{"formula": "Si(100)-2×1:H, with a single H on every dimer atom", "case": "reaction Ge2H6 → GeH2(GeH3)* + H* (opening one of the surface's Si-Si bonds), 1.18 nm² cell", "xc": "r2SCAN+rVV10", "remark": "this method missed its lab check on barriers", "activation barrier (from the adsorbed state) [eV]": 2.25, "transition-state energy (relative to the separated reactants) [eV]": 1.90}
{"formula": "O_i in amorphous InGaZnO4", "case": "at a site where it rests at charge 0 as a peroxide ion, with O bonded to Ga at 1.95 Å, In at 2.29 Å, and O bonded to Ga at 1.90 Å, Zn at 1.97 Å", "xc": "r2SCAN", "remark": "a learned potential made the glass; not checked against measurements, and a related check on crystals missed; the RPA puts such levels lower in energy; one site in one model", "transition level below conduction band (0/-2) [eV]": 0.64}
{"formula": "wurtzite Al0.75Sc0.25N with La on 8.33% of the cation sites", "case": "stress-free, one quasi-random Al32Sc12La4N48 cell", "xc": "r2SCAN+rVV10", "mean Born effective charge of N (perpendicular to c) [e]": -2.84, "mean Born effective charge of N (along c) [e]": -2.98}
{"formula": "α-quartz silica", "case": "C_O-P_Si pair, charge +1, spin 1, about C1 symmetry, nucleus: O with 1 P at 1.53 Å and 1 Si at 1.66 Å, 2.64 Å from the atom with the most spin", "xc": "HSE06", "isotropic ¹⁷O hyperfine coupling a [MHz]": -8.37, "axial ¹⁷O hyperfine coupling b (A∥ = a + 2b) [MHz]": -2.53, "quadrupole coupling eQVzz/h of ¹⁷O [MHz]": -7.07, "field-gradient asymmetry η": 0.19, "net spin on the atom (in its Voronoi cell) [electrons]": 0.036, "net s spin on the atom (in its PAW sphere) [electrons]": 0.002}
{"formula": "aluminum arsenide", "case": "Mg_Al center, charge -1", "xc": "HSE06", "distance from Mg to As (the 4 nearest As) [Å]": 2.55, "stretching force constant between Mg and As (the 4 nearest As) [eV/Å²]": 4.8}
{"formula": "OH-terminated amorphous Al2O3 (7.2 OH nm⁻²)", "case": "reaction [C3H7O]* + MoO2Cl2 → Cl* + [C3H7O]MoO2Cl at a full inhibitor layer of isopropanol (bound by iPrOH + OH* → C3H7O* + H2O; 3.6 per nm²), 1.11 nm² cell, gas at 10 Pa", "xc": "transition-state theory on rev-vdW-DF2//r2SCAN+rVV10", "remark": "not checked against measurements; from a constrained structure, not a true saddle; one patch of a glass that a learned potential made; the constraint may raise the top; the slab has a lower form; the true top may be higher; with estimated vibrations", "log10 of the rate constant of the reaction from the adsorbed state in s⁻¹ (400 °C)": 8.6}
{"formula": "SiO2/GaN(1-100)", "case": "Ga atom (bonded to 4 N at 1.94 to 1.98 Å; 1.6 Å into the GaN from the interface) in a stack", "xc": "HSE06", "remark": "one small model of the interface", "intrinsic-atomic-orbital (IAO) charge of Ga (ground state) [e]": 0.89}
{"formula": "additional nickel atom in the amorphous Al2O3 matrix", "case": "mean over cells' lowest sites", "xc": "DD-PBE0 on r2SCAN geometries", "remark": "not checked against measurements; a learned potential made the glass", "transition level above valence band (+1/-1) [eV]": 5.73}
{"formula": "gaseous Mg(SMe)2", "case": "name: bis(methanethiolato)magnesium", "xc": "binary-encounter-Bethe (BEB) theory on Hartree-Fock orbitals with an ωB97M-V threshold", "remark": "not checked against measurements", "peak total electron-impact ionization cross section [Å²]": 16.8, "electron energy at the peak of the ionization cross section [eV]": 60}
{"formula": "clean TiN(100) surface", "case": "reaction Ru(chd)(CO)3 → C9H7O3Ru* + H* (by C-H scission, on the surface's metal atoms; Ru(chd)(CO)3 = tricarbonyl(1,3-cyclohexadiene)ruthenium) at a full inhibitor layer of butanal (bound by butanal → C4H7O* + ½ H2; 5.6 per nm²), less one molecule per cell,, 1.78 nm² cell", "xc": "r2SCAN+rVV10", "remark": "its electronic state is in doubt", "Bader charge of the reacting C atom at the transition state [e]": -0.01, "Bader charge of the reacting H atom at the transition state [e]": -0.45}
{"formula": "asymmetric 21.8° grain boundary (1 -5 3)/(1 -17 5) (Σ21) in bcc Mo", "xc": "r2SCAN + Landauer transport", "remark": "this method missed its lab check", "specific resistance [fΩ m²]": 0.845, "mean electron reflection probability (incident from the (1 -5 3) grain) [%]": 49.9, "mean electron reflection probability (incident from the (1 -17 5) grain) [%]": 51.4, "Landauer conductance per area [×10¹⁵ S/m²]": 0.5994}
{"formula": "gas-phase reaction RuO4 → RuO3 + O", "xc": "a collision-limit estimate on PBE0-D3(BJ) with Lindemann falloff", "remark": "not checked against measurements; the products need a change of spin", "log10 of an upper bound on the rate constant in s⁻¹ (300 °C, in 100 Pa of N2)": -18.4}
{"formula": "gas-phase ion-pair formation e⁻ + AlMe(NEt2) → AlMe⁺ + NEt2⁻ + e⁻", "xc": "PBE0-D3(BJ)//ωB97X-D3(BJ)", "remark": "not checked against measurements", "thermochemical threshold energy at 0 K [eV]": 9.42}
{"formula": "aqueous GeF3-SnH3 + HF reaction (Ge–Sn cleavage, GeSn cluster model)", "case": "3 further explicit waters, etchant at 1 mol/L, associative path", "xc": "ωB97M-V/C-PCM//B3LYP-D4", "remark": "this method missed its lab check; in ωB97M-V/SMD it lies below a neighboring minimum, so is no barrier from that side", "Gibbs energy of the fourth transition state relative to the separated reactants (H transfer, 25 °C) [kJ/mol]": 175.7, "Gibbs energy of the fifth transition state relative to the separated reactants (H transfer, 25 °C) [kJ/mol]": 163.7}
{"formula": "InF3 (01-12) surface", "case": "reaction In* + F* + Sn(acac)2(g) → In(acac)* + SnF(acac)(g) at a top In atom (originally bonded to 6 F), 1.17 nm² cell", "xc": "r2SCAN+rVV10", "remark": "not checked against measurements", "reaction energy of the ligand's uptake [eV]": -0.64}
{"formula": "gaseous OPh", "case": "name: phenoxyl radical", "xc": "ωB97M-V without VV10//ωB97X-D3(BJ)", "dipole moment [D]": 3.96}
{"formula": "aqueous oxidation of the Si-H bond of SiH-H on an edge of a ten-atom cage cut from silicon and capped with H, as on a (100) face (a cluster model of silicon) by peracetic acid", "case": "3 further explicit waters, etchant at 1 mol/L, multistep oxidation", "xc": "PBE0-D3(BJ)/SMD//B3LYP-D4", "remark": "this method missed its lab check", "Gibbs energy of the reactant complex relative to the separated reactants (25 °C) [kJ/mol]": 19.2, "Gibbs energy of the intermediate relative to the separated reactants (adduct, 25 °C) [kJ/mol]": 86.9, "Gibbs energy of the second transition state relative to the separated reactants (H-O forms, Si-H breaks, O-O breaks and H transfer, 25 °C) [kJ/mol]": 114.7, "Gibbs energy of the product complex relative to the separated reactants (25 °C) [kJ/mol]": -390.4}
{"formula": "Si substituting for Ru at the Σ3 (111)[1-10] symmetric tilt grain boundary in CsCl-type RuAl", "case": "3.24 solute atoms per nm²", "xc": "r2SCAN + Landauer transport", "remark": "this method missed its lab check on pure metals' clean boundaries; may not be converged", "specific resistance added to the clean boundary's [fΩ m²]": 0.56, "specific resistance [fΩ m²]": 2.06, "mean electron reflection probability [%]": 74.1, "Landauer conductance per area [×10¹⁵ S/m²]": 0.3592}
{"formula": "the gas-phase protolysis AlCl3 + HN(CH3)2 → Al(N(CH3)2)Cl2 + HCl", "xc": "ωB97X-D3(BJ)", "Al-Cl distance (reacting bond in the first reactant) [Å]": 2.07, "Al-Cl Mayer bond order (reacting bond in the first reactant)": 1.27, "Hirshfeld charge on the Al in the first reactant [e]": 0.54, "H-N distance (reacting bond in the second reactant) [Å]": 1.01, "H-N Mayer bond order (reacting bond in the second reactant)": 0.98}
{"formula": "gaseous CF3Br", "case": "name: bromotrifluoromethane", "xc": "ωB97M-V//ωB97X-D3(BJ)", "vertical ionization energy [eV]": 11.71}
{"formula": "hydrogen interstitial (H_i) in amorphous Ga-Zn oxide with Ga:Zn = 5:1", "case": "174-atom sample no. 4, Fermi level at the conduction band minimum, against ½H2", "xc": "HSE06", "remark": "a learned potential made the glass; the activation energy is too high, to judge by measurements", "lowest formation energy plus long-range migration barrier (charge +1) [eV]": 1.21}
{"formula": "amorphous HfOF2", "case": "reaction Hf(CH3)2* + F* + CH4(g) → Hf(CH3)3* + HF(g) at a top Hf atom (originally bonded to 6 F), 1.39 nm² cell", "xc": "ωB97M-V//r2SCAN+rVV10", "remark": "not checked against measurements; one site of one small amorphous model", "reaction energy of the ligand's uptake [eV]": 2.64}
{"formula": "cubic aluminum", "sg": "Fm-3m, no. 225", "case": "migration of the H interstitial, no tunneling", "xc": "PBEsol + harmonic transition-state theory on rescaled r2SCAN geometries and vibrations", "remark": "the same calculation in r2SCAN missed its lab check on activation energies", "log10 of the diffusivity in m²/s (100 °C)": -8.7, "log10 of the diffusivity in m²/s (400 °C)": -7.7, "log10 of the diffusivity in m²/s (800 °C)": -7.3, "activation energy of diffusion (Arrhenius slope at 400 °C) [eV]": 0.16, "log10 of the diffusion prefactor D0 in m²/s (400 °C)": -6.5}
{"formula": "ZrO2(-111) (monoclinic, clean surface)", "case": "C atom (bonded to 3 H and N; one of 2 alike) of intact adsorbed SiMe3(NMe2), coverage 0.75 per nm²", "xc": "r2SCAN ΔSCF on r2SCAN+rVV10 geometries", "remark": "its lab check passed, but had no case like this", "core-level C 1s binding energy (from the vacuum level of the adsorbate-free surface, calibrated to one measured line) [eV]": 290.68}